Computed values

| Formula | Space group | Case | Theory | Remark | Result |
|---|---|---|---|---|---|
| FeIrB | Fdd2, #43 | neutral vacant boron site, 24 atoms/cell | DFT (r2SCAN) | - | average displacement of first-nearest-neighbor atoms away from the defect site -0.051 Å; largest displacement of a host atom 0.125 Å |
| CsCrVCl₆(112̄0) slab | P312, #149 | 9.3 Å thick | DFT (r2SCAN) | - | average nearest-neighbor distance 2.460 Å; vertical distance between the film's topmost and bottommost nuclei 8.899 Å; min. internuclear distance 2.262 Å |
| AlB2-type YB₂(101̄1) slab | - | 20.5 Å thick | DFT-PBEsol | - | surface energy per unit area 1.9 J m⁻² |
| Ag₂Zn₈Ga | C2/m, #12 | - | DFT (r2SCAN) | - | electronic density of states near the Fermi level (within about 0.4 eV) 0.267 states/eV per atom |
| Ti₂CoPd | P4/mmm, #123 | hafnium at the titanium position, 1/16 substitution | DFT-PBEsol | doubtful | net spin magnetisation per cell 1.878 μB |
| Ag₉In₄ | P4̄3m, #215 | neutral silver on the indium site (9-fold site), 52 atoms/cell | SOGGA | - | electronic density of states near the Fermi level (within about 0.4 eV) 0.201 states/eV per atom |
| BaAgSbSe₃ | P2₁/m, #11 | - | HISS+SOC | - | calculated E_gap 1.6 eV |
| BaPdS₂ | - | (110) film, thickness ≈ 11 Å, Pb substituted for the outermost Ba | HSEsol | - | calculated minimum vertical band gap 1.731 eV |